According to HSE06, a pair made of the carbon self-interstitial and a magnesium-for-silicon substitution in 4H-SiC (charge-state-specific ground-state geometry) (remark: not checked against measurements) has a Fermi level above E_V at which the stable charge state changes between -1 and -2, for a hydrostatic volume change of -1.5% of 2.485 eV, a Fermi level above E_V at which the stable charge state changes between -1 and -2, for a hydrostatic volume change of +1.5% of 2.461 eV, an ε(-1/-2) − E_VBM at -2% biaxial (001) strain of 2.323 eV, an ε(-1/-2) − E_VBM at +2% biaxial (001) strain of 2.401 eV, a defect level E(-1/-2) − E_v in the most stable orientation, uniaxially stressed along [100] to -1% strain of 2.410 eV and a defect level E(-1/-2) − E_v in the most stable orientation, uniaxially stressed along [100] to +1% strain of 2.474 eV.
According to HSE06, a pair made of a niobium-for-hafnium substitution and an indium-for-hafnium substitution in monoclinic HfO2 (charge-state-specific ground-state geometry) (remark: the supercell may bias an open shell's anisotropy; not checked against measurements) has a Fermi level above E_V at which the stable charge state changes between +1 and 0, for a hydrostatic volume change of -1.5% of 0.398 eV, a Fermi level above E_V at which the stable charge state changes between +1 and 0, for a hydrostatic volume change of +1.5% of 0.418 eV, an ε(+1/0) − E_VBM at -2% biaxial (001) strain of 0.441 eV, an ε(+1/0) − E_VBM at +2% biaxial (001) strain of 0.415 eV, an ε(+1/0) − E_VBM under [100] uniaxial stress at -1% strain of 0.415 eV and an ε(+1/0) − E_VBM under [100] uniaxial stress at +1% strain of 0.391 eV.